DFT results

Ag2Te2S (P-1), selenium at the tellurium position (SeTe) (next to 3 Ag and 1 Te), 1 in 12 by MACE-MPA-0 (machine-learned potential) → substitution energy 0.0 eV
strontium oxyorthosilicate (Sr3SiO5) (P4/ncc), indium at the strontium position (InSr) (6-fold site), 1 in 12 by SevenNet-0 (machine-learned potential) → substitution energy 3.9 eV
SrNiSn3 (I4mm), calcium at the strontium position (CaSr), 1 in 5 by PET-OMAD-S (machine-learned potential) → substitution energy 0.3 eV
V6Cr5Al (C2/m), titanium at the vanadium position (Ti_V) (next to 1 Al, 7 Cr and 6 V), 1 in 12 by DFT (LDA) (remark: doubtful: it includes the strain energy of another functional's geometry) → substitution energy 0.2 eV